{"formula": "BiLaN₂Br₂", "sg": "Pmm2", "xc": "SCAN", "remark": "doubtful: it includes the strain energy of another functional's geometry", "ΔHf [eV atom⁻¹]": -0.51}
{"formula": "Li₂ReCl₆", "sg": "R-3", "xc": "r²SCAN+rVV10", "remark": "not the ground state", "ΔHf [eV atom⁻¹]": -1.45}
{"formula": "SrPbTi2O6", "sg": "P4/mmm", "xc": "SCAN", "remark": "doubtful: it includes the strain energy of another functional's geometry", "ΔHf [eV atom⁻¹]": -3.05}
{"formula": "Si6C4SnGe", "sg": "P1", "xc": "PET-OMat-S (machine-learned potential)", "ΔHf [eV atom⁻¹]": 0.25}
{"formula": "TiZrHfN₃", "sg": "I4mm", "xc": "DFT (PBE)", "remark": "doubtful: it includes the strain energy of another functional's geometry", "ΔHf [eV atom⁻¹]": -1.79}
{"formula": "Nb₂MnMg₂O₈", "sg": "C2/c", "xc": "PBE+U", "ΔHf [eV atom⁻¹]": -2.95}
{"formula": "GaMg₃N", "sg": "Pm-3m", "xc": "DFT-LDA", "ΔHf [eV atom⁻¹]": -0.53}
{"formula": "MoSi2C3", "sg": "P3m1", "xc": "PET-MAD-S 1.6 (machine-learned potential)", "ΔHf [eV atom⁻¹]": 0.03}
{"formula": "In₃AsSb₂", "sg": "I-4m2", "xc": "DFT (PBEsol)", "ΔHf [eV atom⁻¹]": -0.10}
{"formula": "Pb3LaTa3O12", "sg": "R3m", "xc": "WC", "remark": "doubtful: it includes the strain energy of another functional's geometry", "ΔHf [eV atom⁻¹]": -2.45}
{"formula": "Li3Mn6O13", "sg": "C2/m", "xc": "PBE+U", "ΔHf [eV atom⁻¹]": -1.81}
{"formula": "VTi3Si4", "sg": "Pmmm", "xc": "PET-OMat-S (machine-learned potential)", "ΔHf [eV atom⁻¹]": -0.47}